diamond (carbon), nitrogen-magnesium pair (N$_{C}$–Mg$_{C}$), charge state +1, S = 1, approximately C_3v symmetry | PBEsol on HSE06 geometries | N↑ − N↓ summed over all C atoms 1.87 electrons | N↑ − N↓ summed over all Mg atoms 0.12 electrons | N↑ − N↓ summed over all N atoms 0.00 electrons
4H-silicon carbide (P6$_3$mc, hexagonal), phosphorus-magnesium pair (P$_{Si}$–Mg$_{Si}$), 4H, q = 0, S = 1/2, Si(k)–Si(k) sites, approx. C1 symmetry | HSE06 hybrid DFT | N↑ − N↓ summed over all C atoms 0.92 electrons | N↑ − N↓ summed over all Mg atoms 0.05 electrons | N↑ − N↓ summed over all P atoms 0.00 electrons | N↑ − N↓ summed over all Si atoms 0.03 electrons
o-hafnium oxide (Pca2$_1$, orthorhombic), lanthanum-carbon pair (La$_{Hf}$–C$_{O}$), net charge 0, electron spin 1/2, host O site with 4 bonds to Hf averaging 2.18 Å, symmetry close to C1 | r2SCAN on HSE06 geometries (remark: the electron may be partly the host's own) | N↑ − N↓ summed over all C atoms 0.59 electrons | N↑ − N↓ summed over all Hf atoms 0.10 electrons | N↑ − N↓ summed over all La atoms 0.02 electrons | N↑ − N↓ summed over all O atoms 0.29 electrons